| compound | system | functional | remark | result |
|---|---|---|---|---|
| the aqueous equilibrium [Bi(NH2OH)(H2O)7]³⁺ ⇌ [Bi(NH2OH)(OH)(H2O)6]²⁺ + H⁺ | ligand, in any protonation state: hydroxylamine | DLPNO-CCSD(T)/CBS//B3LYP-D4 plus ωB97M-V/SMD solvation with no outer waters and a literature proton hydration energy | the same calculation in ωB97M-V/SMD missed its lab check; the method's mean absolute error on like measurements is 4.4 log units | pK_a at 25 °C 0.9 |
| acid dissociation [MoOF(OH)$_{2}$(H$_{2}$O)$_{2}$] ⇌ [MoOF(OH)$_{3}$(H$_{2}$O)]⁻ + H⁺ in water | - | ωB97M-V/SMD//B3LYP-D4 with 12 explicit outer waters | this method missed its lab check; the method's mean absolute error on like measurements is 1.6 log units | pK_a at 25 °C 5.6; standard Gibbs free energy of reaction at 25 °C 32.1 kJ/mol |
| reaction [Ce(SO$_{4}$)(H$_{2}$O)$_{7}$]²⁺ + H$_{2}$O = [Ce(SO$_{4}$)(OH)(H$_{2}$O)$_{7}$]⁺ + H⁺ in water | ligand, in any protonation state: sulfate | r2SCAN-D4/SMD//B3LYP-D4 with no outer waters and a literature proton hydration energy | the same calculation in ωB97M-V/SMD missed its lab check; the method's mean absolute error on like measurements is 4.0 log units | pK_a at 25 °C -1.9 |
| reaction [Pb(C$_{2}$H$_{7}$O$_{7}$P$_{2}$)(H$_{2}$O)$_{4}$]⁺ ⇌ [Pb(C$_{2}$H$_{6}$O$_{7}$P$_{2}$)(H$_{2}$O)$_{3}$] + H$_{2}$O + H⁺ in aqueous solution | ligand, in any protonation state: 1-hydroxyethane-1,1-diphosphonate | LC-ωPBE-D3(BJ)/SMD//B3LYP-D4 with no outer waters and a literature proton hydration energy | the same calculation in ωB97M-V/SMD missed its lab check; the method's mean absolute error on like measurements is 4.1 log units | pK_a at 25 °C -2.0 |